Calculated properties

We ran r²SCAN on Zn3STe2 (I212121) and found that its relative energy E_rel (reference: C222 ordering) is 7.326 meV per atom.
We ran BEEF-vdW on La2CoIr3B4C2 (P42/mcm) (remark: doubtful: it includes the strain energy of another functional's geometry) and found that its relative energy E_rel (reference: C222 ordering) is -0.276 meV per atom.
When ordered CaAl1.5Ga2.5 (P2) is calculated with PET-OMAD-S (machine-learned potential), the relative energy E_rel (reference: C222 ordering) is 51.36 meV per atom.
We ran EAM (force field) on Ta2Ni3PdAu2 (Ibam) (Ibam order with 25% unlike pairs) (remark: doubtful: it relaxed to a cell whose proportions differ from the given one's by over 8%) and found that its relative energy E_rel (reference: C222 ordering) is -12.76 meV per atom.
When In2Ga3AlAs6 (P1) is calculated with PET-OMat-S (machine-learned potential), the relative energy E_rel (reference: C222 ordering) is -0.110 meV per atom.